First-principles data

compound	system	functional	remark	result
amorphous HfO2 surface with an OH density of 6.7 nm⁻²	reaction C2H5S2* → C2H4S + S* + H* at a full inhibitor layer of 1,2-ethanedithiol (bound by ethanedithiol + OH* → C2H5S2* + H2O; 3.3 per nm²), supercell area of 1.19 nm²	transition-state theory on ωB97M-V//r2SCAN+rVV10	r2SCAN+rVV10 missed its lab check on layers' densities and losses; one patch of a glass that a learned potential made; the loss may only thin the layer; with estimated vibrations	log10 of the net rate per site in s⁻¹ at 150 °C, for this reaction in the absence of competing ones -16.7; log10 of the net rate per site in s⁻¹ at 250 °C, for this reaction in the absence of competing ones -10.9; log10 of the net rate per site in s⁻¹ at 350 °C, for this reaction in the absence of competing ones -7.0; log10 of the net rate per site in s⁻¹ at 450 °C, for this reaction in the absence of competing ones -4.1
pristine Cu(111)	reaction AlH3(NMe3) → AlH3* + NMe3* (AlH3(NMe3) = trihydrido(trimethylamine)aluminium) at a full inhibitor layer of butanethiol (bound by BuSH → C4H9S* + ½ H2; 6.1 per nm²), at a gas pressure of 10 Pa, in a 1.48 nm² simulation cell	transition-state theory on rev-vdW-DF2//r2SCAN+rVV10	not checked against measurements; a by-product's leaving isn't counted; a higher saddle may lie on the way; an unconfirmed saddle; includes a rearrangement of the surface; other bonds change too; the inhibitors move aside, over an unknown barrier; with estimated vibrations	log10 of the net rate per site in s⁻¹ at 150 °C, for this reaction in the absence of competing ones -26.3; log10 of the net rate per site in s⁻¹ at 250 °C, for this reaction in the absence of competing ones -21.3; log10 of the net rate per site in s⁻¹ at 350 °C, for this reaction in the absence of competing ones -17.9
methylated amorphous SiO2 (a model of SiOCH), with 2.8 Si-CH3 and 1.4 OH per nm², carrying the product of O-H* + Mo(C6H6)2 → O-Mo(C6H6)(C6H6·H)*	reaction Mo(C6H6)(C6H6·H)* + H2 → MoH(C6H6)* + C6H6·H2, at a gas pressure of 10 Pa, in a 1.45 nm² simulation cell	transition-state theory on ωB97M-V//r2SCAN+rVV10	not checked against measurements; a lower path may exist; one patch of a glass that a learned potential made; the slab may have a lower form; with estimated vibrations	log10 of the net rate per site in s⁻¹ at 150 °C, for this reaction in the absence of competing ones -11.1; log10 of the net rate per site in s⁻¹ at 250 °C, for this reaction in the absence of competing ones -8.5; log10 of the net rate per site in s⁻¹ at 350 °C, for this reaction in the absence of competing ones -6.8; log10 of the net rate per site in s⁻¹ at 450 °C, for this reaction in the absence of competing ones -5.5
bare W(110)	reaction HfCpCl3 → Hf(C5H5)Cl2* + Cl* (HfCpCl3 = trichloro(cyclopentadienyl)hafnium) at a full inhibitor layer of butanethiol (bound by BuSH → C4H9S* + ½ H2; 6.1 per nm²), less one molecule per cell,, 1.48 nm² cell, gas at 10 Pa	transition-state theory on r2SCAN+rVV10	not checked against measurements; from a constrained structure, not a true saddle; the inhibitors move aside, over an unknown barrier; the product can fall back, so it assumes a further step that takes 1 s; the reference layer relaxed to a lower form; the top may be a constrained point on the way into the layer; with estimated vibrations	log10 of the net rate per site in s⁻¹ at 150 °C, for this reaction in the absence of competing ones -28.0; log10 of the net rate per site in s⁻¹ at 250 °C, for this reaction in the absence of competing ones -25.5; log10 of the net rate per site in s⁻¹ at 350 °C, for this reaction in the absence of competing ones -23.7
NH-functionalized TiN(111) with all sites of the next N plane taken by NH	reaction Ru(tmm)(CO)3 → Ru(tmm)(CO)2* + CO (Ru(tmm)(CO)3 = tricarbonyl(trimethylenemethane)ruthenium), at a gas pressure of 10 Pa, in a 0.93 nm² simulation cell	transition-state theory on rev-vdW-DF2//r2SCAN+rVV10	this method missed its lab check on sticking probabilities; a product has no bond to the surface, and might desorb	log10 of the net rate per site in s⁻¹ at 150 °C, for this reaction in the absence of competing ones -14.4; log10 of the net rate per site in s⁻¹ at 250 °C, for this reaction in the absence of competing ones -11.4; log10 of the net rate per site in s⁻¹ at 350 °C, for this reaction in the absence of competing ones -9.4; log10 of the net rate per site in s⁻¹ at 450 °C, for this reaction in the absence of competing ones -7.9
bare Ru(0001)	reaction SiH2(NEt2)2 → C8H21N2Si* + H* (by C-H scission; SiH2(NEt2)2 = bis(diethylamino)silane) at a full inhibitor layer of butanethiol (bound by BuSH → C4H9S* + ½ H2; 5.7 per nm²), less one molecule per cell,, 1.57 nm² cell, gas at 10 Pa	transition-state theory on rev-vdW-DF2//r2SCAN+rVV10	not checked against measurements; an unconfirmed saddle; assumes that the H is carried off; with estimated vibrations	log10 of the net rate per site in s⁻¹ at 150 °C, for this reaction in the absence of competing ones -12.3; log10 of the net rate per site in s⁻¹ at 250 °C, for this reaction in the absence of competing ones -10.6; log10 of the net rate per site in s⁻¹ at 350 °C, for this reaction in the absence of competing ones -9.5